DFT results

When Ba<sub>2</sub>OF<sub>2</sub> (space group Ibam, No. 72) is calculated with r2SCAN, the distance to the next valence band is 0.05 eV.
When LiSrBiS3 (space group P21/m) is calculated with r2SCAN, the distance to the next valence band is 0.21 eV.
When KTlHgSnTe4 (space group I222) is calculated with r²SCAN+rVV10, the distance to the next valence band is 0.07 eV.
We ran r²SCAN+rVV10 on CaMgTe2 (space group R-3m) and found that its distance to the next valence band is 0.00 eV.